crystal  space group  method  energy of mixing from Zr3SiO8 and Hf3SiO8 in the P-43m structure [meV/atom]
HfZr5Si2O16  I-4m2, No. 119  DFT-r2SCAN  0.451